Calculated properties

Compound  Case  Theory  Remark  ¹⁷O quadrupole coupling constant (C_Q) [MHz]
amorphous InGaZnO4 of low density (4.75 g/cm³)  O atom (bonded to 1 In, 1 Ga and 1 Zn at 1.80 to 2.13 Å), defect-free, quenched sample 7  r²SCAN with semicore states  such values missed their lab check; a learned potential made the glass  -4.93